* C on the Si site at the coincidence interface between the (110) face of tetragonal MoSi$_{2}$ and two graphene layers, one solute atom per 0.71 nm², matched at 4:13 surface cells, rotated by 13.9°, graphene strained by 2.1% and 1.8%: RPBE+D4 (remark: not checked against measurements; an idealized interface, with no sites tried inside the graphene) segregation energy from a substitutional site in bulk MoSi2 (negative if bound) (most stable site) -1.47 eV
* antipolar orthorhombic (Pbca) ZrO2 with Ba on 6.25% of the cation sites and compensating vacancies on 3.12% of the O sites, clamped to the polar phase's (001) plane at +2% biaxial strain, in its own lowest orientation, one quasi-random Zr30Ba2O62 cell: LDA (remark: not checked against measurements) shortest edge of the pseudocubic cell 4.921 Å, middle edge of the pseudocubic cell 5.112 Å, longest edge of the pseudocubic cell 5.359 Å
* transition state 2 of the aqueous-phase Hf(OH)F$_{2}$-OHf(OH)$_{3}$ + H$_{3}$PO$_{4}$ reaction (Hf–O scission, cluster model of HfO$_{2}$), 3 further explicit waters, etchant at 1 mol/L, a path on which the metal first binds the new group; at this point: H transfer: B3LYP-D4/C-PCM Hf-O distance (bond to the leaving group) 2.303 Å, magnitude of the imaginary frequency 511 cm-1
* α-gallium oxide (R$\bar{3}$c, No. 167), Ba$_\text{Ga}$: DD-RSH-CAM (remark: the host's gap may be too wide; this method missed its lab check) transition level above valence band (0/-1) 2.25 eV, transition level below conduction band (0/-1) 3.64 eV
* C dangling bond (backed by three Si, a C adatom over a second-layer C) with N in place of the C near the interface of SiO2 on the polar faces of 4H-SiC, 0.4 Å into the amorphous SiO2 from interface 1, the Si face, (0001), of 4H-SiC against SiO2: HISS (remark: one site in one model; a metastable level in HSE06; includes a wider rearrangement of the stack; the carrier is trapped on other atoms nearby; the same calculation in HSE06 missed its lab check) transition level above valence band of 4H-SiC (0/-1) 2.39 eV
* the reaction CoCp(CO)2(g) + 2 SiH3N(CH3)2(g) → CoSi2(s) + CpH(g) + 2 HN(CH3)2(g) + 2 CO(g) + 3/2 H2(g): RPBE//rev-vdW-DF2 (remark: this method missed its lab check, putting depositions too far uphill) electronic reaction energy 0.35 eV, reaction free energy with each gas at 1 bar (200 °C) -1.73 eV, reaction free energy with each gas at 1 bar (300 °C) -2.16 eV, reaction free energy with each gas at 1 bar (400 °C) -2.58 eV
* the reactant complex of the gas-phase protolysis PtCl2(CO)2 + CH3CH2OH → Pt(CH3CH2O)Cl(CO)2 + HCl, singlet: r²SCAN-D4//ωB97X-D3(BJ) (remark: not checked against measurements) enthalpy at 298 K relative to the separated reactants -25.3 kJ/mol
* Lu-substituted polar orthorhombic Hf$_{0.5}$Zr$_{0.5}$O$_{2}$ with Lu on 6.25% of cation sites and 1.56% of the O sites vacant to compensate it, (111) film at +2% biaxial strain, one quasi-random Hf15Zr15Lu2O63 cell, uniform polarization reversal through the tetragonal structure: r2SCAN (remark: not checked against measurements) switching barrier 30.7 meV per formula unit, energy of the reversed state relative to the start, with the dopants left in place 6.9 meV per formula unit, spontaneous polarization (half the charge switched along c) 41.8 μC/cm²
* Si-H bond of Si(SiH$_{3}$)F$_{2}$-H, a cluster model of Si, cleaved in water by F⁻ with NH$_{4}$⁺, 3 further explicit waters, etchant at 1 mol/L, its parts already together, associative path: ωB97M-V/C-PCM//B3LYP-D4 (remark: this method missed its lab check) Gibbs energy barrier at 25 °C (largest rise from the reactants or any minimum reached first, even off the path) 93.4 kJ/mol, log10 of the Eyring rate per bond in s⁻¹ (25 °C, 1 mol/L of preassociated etchant) -3.6
* reconstructed OH-terminated amorphous InGaZnO$_{4}$ after addition of HCl at 5.2 per nm², recoil ejection of ZnCl from the surface, kick along the outward normal to the group ZnCl as a whole, which has 1 Zn-O and 2 Zn-Cl bonds to the surface and whose Zn lies 1.47 Å below the highest atom, 1.16 nm² cell at 0 K, one trajectory after a recoil of 4.243 eV: r²SCAN molecular dynamics (remark: a learned potential made the glass) angle of its flight from the normal (as the ZnCl2 comes clear) 45 degrees, kinetic energy of its lateral motion (as the ZnCl2 comes clear) 0.31 eV, kinetic energy of its rotation and vibration (as the ZnCl2 comes clear) 0.40 eV, kinetic energy of the slab (as the ZnCl2 comes clear) 0.67 eV, largest displacement in the slab (as the ZnCl2 comes clear) 0.63 Å
* monoclinic ZrO2 (P21/c), Ge on Zr's site next to N on O's site, charge +1, at a 3-fold site of O, C1 symmetry: RPBE at r²SCAN's lattice bond length N-O (at the defect) 1.494 Å
* indium nitride (InN) (P6$_{3}$mc, No. 186), wurtzite structure, in shear on (10-10) along [-12-10], other stresses relaxed: r2SCAN true shear stress (at 21% shear strain) 8.87 GPa, true shear stress (at 24.5% shear strain) 9.08 GPa, true shear stress (at 26.2% shear strain) 9.00 GPa, true shear stress (at 28% shear strain) 8.68 GPa
* the reaction CH3NH* → CH3N* + H* on Mo/Si-terminated tetragonal MoSi2(110): harmonic transition-state theory on rev-vdW-DF2 (remark: this method missed its lab check on barriers) log10 of the forward rate constant in s⁻¹ (200 °C) 4.5, log10 of the forward rate constant in s⁻¹ (300 °C) 6.1, log10 of the forward rate constant in s⁻¹ (400 °C) 7.2, log10 of the backward rate constant in s⁻¹ (300 °C, per site at unit coverages) 0.0
* Si(100)-(2×1) with two F atoms per dimer, one at each end, C atom (bonded to 2 H, C and Al; one of 3 alike) of intact adsorbed AlEt3, coverage 0.85 per nm²: r²SCAN ΔSCF on r²SCAN+rVV10 geometries (remark: not checked against measurements; at best metastable, as a reacted form is lower) core-level C 1s binding-energy shift (relative to C bonded to 2 H, C and Al in gaseous AlEt3) -1.09 eV, initial-state part of the C 1s shift (relative to C bonded to 2 H, C and Al in gaseous AlEt3) -0.01 eV, final-state (screening) part of the C 1s shift (relative to C bonded to 2 H, C and Al in gaseous AlEt3) -1.08 eV
* La-substituted polar orthorhombic HfO$_{2}$ with La on 6.25% of cation sites and 1.56% of the O sites vacant to compensate it, (111) film at +1% biaxial strain, one quasi-random Hf30La2O63 cell, uniform polarization reversal through the tetragonal structure: PBEsol (remark: the same calculation in r2SCAN+rVV10 missed its lab check; real films switch at far lower fields) intrinsic coercive field from the path's steepest slope (forward) 11.9 MV/cm, intrinsic coercive field from the path's steepest slope (backward) 9.7 MV/cm
* tungsten disilicide (WSi$_{2}$) (I4/mmm, No. 139), interstitial sulfur (S$_\text{i}$) diffusion: RPBE on rescaled r²SCAN geometries (remark: not checked against measurements) migration barrier for diffusion within the (001) plane (without zero-point energy) 1.11 eV, migration barrier for diffusion within the (001) plane (with zero-point energy from r2SCAN) 1.09 eV
* gallium phosphide (GaP), Nb$_\text{Ga}$, net spin 2 μB at charge 0 and 1 μB at charge -1: HSE06 (remark: the spin is unsure; from an extrapolated curve; such barriers missed their lab check, and real ones can be far lower) classical capture barrier from the configuration-coordinate curves (electron capture at charge 0) 0.00 eV
* amorphous In-Ga oxide (In:Ga = 1:2), O atom (bonded to 1 In and 2 Ga at 1.83 to 2.10 Å), defect-free, quenched sample 4: r2SCAN (remark: such values missed their lab check; a learned potential made the glass) quadrupole coupling C_Q of ¹⁷O 5.91 MHz, field-gradient asymmetry η 0.23
* magnesium oxide (MgO), Pd$_\text{Mg}$, charge +2, atom: Mg with 6 O at 2.06 to 2.14 Å, 3.0 Å from the defect: r²SCAN ΔSCF (remark: such values missed their lab check, which had only other elements; the frozen core may make Mg's shifts 10 to 20% too large) core-level Mg 2p binding-energy shift (relative to the perfect crystal) 0.78 eV, initial-state part of the Mg 2p shift (relative to the perfect crystal) 0.82 eV, final-state (screening) part of the Mg 2p shift (relative to the perfect crystal) -0.04 eV
* GaN(0001) (0.75 ML OH and 0.25 ML H$_{2}$O filling the Ga top sites) + 5.7 HF adsorbed per nm², 1.05 nm² cell: r²SCAN+rVV10 (remark: a rebuilt layer, which a real surface needn't reach; from a provisional projection; the polar slab has an unscreened field; the starting surface has a lower form) mean ICOHP of the intact back bonds to Ga before the modification (lifted surface N bonded to 3 H of the added atoms) -5.64 eV, mean ICOHP of the intact back bonds to Ga after the modification (lifted surface N bonded to 3 H of the added atoms) -4.18 eV
* A-lanthanum oxide, H$_\text{i}$–Y$_\text{La}$ pair, charge 0, spin 1/2, about Cs symmetry: r²SCAN on HSE06 geometries (remark: this charge is never the stable one) net spin on all the H atoms 0.61 electrons, net spin on all the La atoms 0.00 electrons, net spin on all the O atoms 0.38 electrons, net spin on all the Y atoms 0.00 electrons
* anatase TiO2 (I41/amd), Co on Ti's site, charge -1, spin 2, about Cs symmetry, nucleus: Ti with 6 O at 1.92 to 1.99 Å, 3.7 Å from the atom with the most spin: DD-PBE0 on HSE06 geometries (remark: not checked against measurements) quadrupole coupling eQVzz/h of ⁴⁷Ti -2.95 MHz
* titanium nitride (TiN) (Fm$\bar{3}$m, No. 225), N atom adsorption on the (100) surface, unreconstructed, with the step along [010], on the vicinal (501) surface with terraces 10.5 Å wide, one N per 8.4 Å of step, with N in the terrace's middle, bonded to 1 N of the terrace and 1 Ti of the terrace: PBEsol height above the unrelaxed terrace 1.14 Å, shortest N-N distance 1.35 Å
* amorphous mixed oxide of indium, gallium and zinc in the atomic proportions 3:2:1, O atom (bonded to 4 In at 2.14 to 2.27 Å), defect-free, quenched sample 5: r2SCAN (remark: such values missed their lab check; a learned potential made the glass) quadrupole coupling C_Q of ¹⁷O -1.39 MHz, field-gradient asymmetry η 0.82